DFT results

## monoclinic zirconium(IV) oxide in P21/c, vacancy–Mg defect pair (V_O–Mg_Zr), charge +1, spin 1/2, on the O site with 3 Zr at a mean 2.09 Å, about C1 symmetry, nucleus: Zr with 7 O at 2.04 to 2.28 Å, 4.64 Å from the atom with the most spin
PBEsol on HSE06 geometries results
remark: this charge is never the stable one; the isotropic part is numerically unsure by about 3 MHz; the isotropic part lacks core polarization
isotropic ⁹¹Zr hyperfine coupling a: -2.34 MHz